Computed values

Within r2SCAN, a Ga atom (bonded to 4 O; 3.94 Å from the defect) at an O vacancy holding one H (charge +1; as H on metal; the missing O was bonded to 1 Ga and 3 Zn; nearest metals Ga at 1.9 Å, Zn at 2.1 Å, Zn at 2.7 Å, Zn at 3.3 Å and Zn at 3.4 Å) in low-density a-InGaZnO₄ model with ρ = 5.53 g·cm⁻³ (remark: not checked against measurements; a learned potential made the glass; without the cell's charged background, about 0.2 eV higher per unit of positive charge; with the core hole its sign may differ) is found to have an initial-state Ga 1s core-level binding energy shift relative to the Ga average in the defect-free film of 0.35 eV and an initial-state Ga 1s core-level binding energy shift relative to the same atom in the defect-free structure of 0.01 eV.